First-principles data

ωB97M-V/C-PCM//B3LYP-D4 run on HF-mediated Si-O bond rupture of Si(C(CH3)3)(OH)2-OSiH3 in aqueous solution, a cluster model of a low-dielectric-constant film or silane monolayer, 3 further explicit waters, etchant at 1 mol/L, associative path (remark: this method missed its lab check) finished: Gibbs energy of the reactant complex relative to the separated reactants (25 °C) = 19.9 kJ/mol, Gibbs energy of the first transition state relative to the separated reactants (Si-F forms and H transfer, 25 °C) = 85.7 kJ/mol, Gibbs energy of the first intermediate relative to the separated reactants (adduct, 25 °C) = 80.0 kJ/mol, Gibbs energy of the second intermediate relative to the separated reactants (adduct, 25 °C) = 55.9 kJ/mol, Gibbs energy of the product complex relative to the separated reactants (25 °C) = 6.0 kJ/mol
r²SCAN + T-matrix and Boltzmann transport run on ZnInGaO4 (IGZO) (R3m), Sn_Zn, ordered model, charge +2, no free-carrier scattering, 1e20 defects/cm³ (remark: this method missed its lab check on dopants that give free carriers; the defect's scattering is probably a little low; the real, disordered material conducts heat much less well) finished: mean phonon-defect scattering rate (0.5 THz) = 0.011 ns⁻¹, mean phonon-defect scattering rate (1 THz) = 0.21 ns⁻¹, mean phonon-defect scattering rate (1.5 THz) = 1.6 ns⁻¹
PBEsol ΔSCF on r²SCAN+rVV10 geometries run on pristine (101) facet of anatase TiO2, O atom (bonded to Ru, and to Ti of the surface; one of 2 alike) of intact adsorbed RuO4, coverage 0.86 per nm² (remark: not checked against measurements; less sure, as electrons probably drifted into a level that the hole pulls down) finished: core-level O 1s binding-energy shift (relative to O bonded to Ru in gaseous RuO4) = -1.43 eV
r²SCAN run on GaP (F-43m) with Mg on 1.56% of the Ga sites (3.9×10²⁰ cm⁻³), periodic array of neutral dopants, at the undoped r2SCAN lattice (remark: the same calculation in HSE06 missed its lab check) finished: change from spin-orbit coupling in the optical effective mass (undoped host with as many holes in rigid bands) = 7 %
r²SCAN on HSE06 geometries run on Si (elemental silicon), (Ni_i–Zn_Si) defect complex, charge 0, spin 1, about C3v symmetry, nucleus: Zn with 4 Si at 2.26 to 2.52 Å and 1 Ni at 2.30 Å, part of the defect, 2.3 Å from the atom with the most spin (remark: the ground state is unsure) finished: quadrupole coupling eQVzz/h of ⁶⁷Zn = -45.6 MHz, net spin on the atom (in its Voronoi cell) = 0.173 electrons
HSE run on interstitial O atom in the vicinity of the a-Al2O3/a-In3GaZn2O8 interface, 2.8 Å into the amorphous In3GaZn2O8 from interface 1, bonded to 1 In + 1 O + 1 Zn at charge +2, bonded to 1 Al + 2 In + 1 Zn at charge -2 (remark: one site in one model; the glass itself may hold the carrier; not converged with the cell's size; this method missed its lab check; includes rebonding) finished: vertical level above valence band of amorphous In3GaZn2O8 (charge +1 to 0) = 3.03 eV, relaxation energy after the vertical transition (charge +1 to 0) = 1.69 eV, vertical level above valence band of amorphous In3GaZn2O8 (charge 0 to +1) = -0.09 eV, relaxation energy after the vertical transition (charge 0 to +1) = 1.44 eV, mass-weighted displacement ΔQ between the charge states (+1/0) = 6.6 amu^½ Å
r²SCAN+rVV10 run on AFE Pbca ZrO2 containing substitutional N (3.12% of anion sites) and compensating O vacancies (1.56% of O sites), clamped to the polar phase's (111) plane at 0% biaxial strain, in its own lowest orientation, Zr32O61N2 cell finished: volume per cation site = 33.89 Å³, mean in-plane stress (positive if tensile) = 0.8 GPa
r²SCAN+rVV10 run on a-Al3O3N, reaction Al-N + H2 → Al-H + H-N of one molecule with one Al-N bond, at one 2.04 Å bond picked for a low transition state, with the attacked Al bonded to 1 O and 3 N, and the leaving N to 4 Al at angles of 107°, 110° and 112° to the bond, with the molecule beside it, before it reacts (remark: a learned potential made the glass) finished: Bader charge of the attacked Al = 2.42 e, Bader charge of the leaving N = -2.36 e, Bader charge of the molecule's attacking H = -0.02 e, Bader charge of the transferred H = -0.03 e
HSE run on AlN (aluminium nitride), (Zn_Al–O_N) defect complex, charge +1, spin 1/2, about Cs symmetry, nucleus: Zn with 3 N at 1.92 to 2.13 Å and 1 O at 2.15 Å, part of the defect, 2.13 Å from the atom with the most spin finished: quadrupole coupling eQVzz/h of ⁶⁷Zn = -44.9 MHz, field-gradient asymmetry η = 0.55, net spin on the atom (in its Voronoi cell) = 0.053 electrons, net s spin on the atom (in its PAW sphere) = -0.017 electrons, net p spin on the atom (in its PAW sphere) = 0.026 electrons, net d spin on the atom (in its PAW sphere) = 0.051 electrons
GGA-PBEsol run on Ru(0001) with no preadsorbed species, band of the C-O stretch of CO bonded to W (mixed with the C-O stretch of CO bonded to Ru; the lower in wavenumber of 2 such; one mode per cell) at the reacting site after the step W(CO)5* → W(CO)4* + CO* (earlier: W(CO)6 dissociates at its bond to CO), 1.0 nm² cell (remark: such values missed their lab check in r2SCAN+rVV10; the product may have lower forms) finished: harmonic wavenumber = 2015 cm-1
DD-r²SCAN run on InP (indium monophosphide), In_i, net spin 0 μB at charge +3 and 1 μB at charge +2 (remark: such barriers missed their lab check, and real ones can be far lower) finished: classical capture barrier from the configuration-coordinate curves (electron capture at charge +3) = 1.05 eV, Marcus capture barrier (electron capture at charge +3) = 0.61 eV, classical capture barrier from the configuration-coordinate curves (hole capture at charge +2) = 0.27 eV, Marcus capture barrier (hole capture at charge +2) = 0.31 eV
PBEsol on r²SCAN geometries run on RhSi (Pnma), Ga on Si's site, rich limits set by the pure elements or spontaneous vacancies, ignoring other compounds (remark: not checked against measurements) finished: solution energy (Rh-rich, Ga from bulk Ga) = -1.04 eV, solution energy (Si-rich, Ga from bulk Ga) = 0.73 eV